Calculated properties

compound  space group  case  experiment  theory  remark  theoretical energy band gap [eV]
rhombohedral AlGeSb  R-3m, rhombohedral  -  -  DFT-r2SCAN  -  0.00
AlB2N3  Cm  -2% uniaxial strain along [100]  -  PBE0  -  4.71
tetragonal BaTiO3  P4mm  -2.4% biaxial strain in the (110) plane, other dimensions held  unstrained BaTiO3 (P4mm): band gap = 3.23 eV  DFT-HSE06  -  3.31
monoclinic GeSeTeY3  C2, monoclinic  -  -  BLYP  -  0.00
Ba2TiPdO6  Fm-3m  on the lattice of Ba2ZrPdO6  -  DFT (LDA)  -  0.45
HfTaW2Si2  Fmm2  -  -  r2SCAN+SOC  -  0.00
rhombohedral CdMg2S2Se  R3m, rhombohedral  -  -  DFT-HSE06  -  2.57
tetragonal BaNi2O7Si2  I4/mmm, tetragonal  -  -  MS0  not the ground state  1.83
CsRbLi2Hg2S4  Cmm2  -  -  DFT-HSE06  -  3.45
trigonal Sn2SrTe3  P-3m1, trigonal  -  -  rev-vdW-DF2  -  0.54
hexagonal N5Nb3V2  P-6m2, hexagonal  -  -  DFT-PBEsol  -  0.00
CrB-type BW  -  +2.4% [010] uniaxial strain  unstrained BW (β, orthorhombic Bf CrB-type, Cmcm): band gap = 0 eV (metallic, no gap)  DFT-HSE06  -  0.00
rhombohedral CF2Sc2  R-3m, rhombohedral  -  -  DFT (LDA)  -  0.92
ThCr2Si2-type Co2Si2Sr  I4/mmm, tetragonal  -  -  HSE12  -  0.00
triclinic N4Nb4O3S  P1, triclinic  -  -  DFT-PBEsol  -  0.90
MgAg2GeSSe3  Cm  on the lattice of MgAg2SiSSe3  -  DFT-HSE06  -  1.38
tetragonal AgTiZr  I4mm, tetragonal  -2% [100] uniaxial strain  -  DFT-HSE06  -  0.00
tetragonal HgMoO6Sr2  I4/m, tetragonal  -  -  HSE12  -  3.28
trigonal GaInSe2  P3m1, trigonal  [11-20]–[0001] shear strain: +4.5%  -  r2SCAN+D3(BJ)  -  0.89
tetragonal FHg  I4/mmm, tetragonal  under 4 GPa pressure  -  revM06  -  3.11
monoclinic Al2HgSe2  C2/m, monoclinic  -  -  DFT-HSE06  -  1.68
monoclinic Ag2GeHgS3Te  Cm, monoclinic  -  -  evGW0@r2SCAN  doubtful  0.71
monoclinic MnO2Se2Sr2Zn  Cm, monoclinic  in the Sr2MnZnO2S2 lattice  -  r2SCANh  -  2.99
Sr2AuGe  Amm2  -  -  rSCAN  -  0.00